At the r²SCAN level, the point defect P_Al in wurtzite AlN (q = -2) (remark: such values missed their lab check, which had only other elements) shows an initial-state chemical shift of the aluminum 2p binding energy for one atom 4.6 Å from the centre of the defect, referenced to the perfect lattice of -0.84 eV.